Simulation summary

Crystal, Space group, System, Method, Remark, Energy of formation [eV]
orthorhombic InGa4P4Sb, Imm2, "neutral V_Ga (next to 3 P and 1 Sb), supercell size: 30 atoms, reference: pure elements", PBEsol, -, 1.45
cubic Pu4SeS3, Pm-3m, "neutral V_S, supercell size: 32 atoms, reference: pure elements", MACE-MPA-0 (machine-learned potential), -, 5.02
TiSn2Pt2Se10, -, "neutral Se vacancy (next to 1 Sn and 2 Ti) in a sheet, 30-atom cell, from the pure elements", MACE-MPA-0 (machine-learned potential), -, 0.97
monoclinic Mg3Cd3Zn2O8, C2/m, "neutral V_O (site 3 of 4), supercell size: 32 atoms, reference: pure elements", HSE06, -, 3.80
hexagonal SrMg6Zn4, P-6m2, "neutral V_Zn (9-fold site), supercell size: 33 atoms, reference: pure elements", TM, doubtful: it includes the strain energy of another functional's geometry, 0.66
hexagonal Zr3PdNiCuAl3, P-6, "neutral Zr_i, supercell size: 27 atoms, reference: pure elements", PBEsol, -, 4.75
Ti5Cu2Al3, P-1, "neutral Cu vacancy, 30-atom cell, from the pure elements", rev-vdW-DF2, doubtful: it includes the strain energy of another functional's geometry, 1.92
Sc4InGa3N8, P3m1, "neutral Ga vacancy (site 2 of 3), 48-atom cell, from the pure elements", SevenNet-0 (machine-learned potential), "doubtful: the cells may differ in a second way, such as a distortion that only some of them made, so their differences needn't come from the stated change", 4.41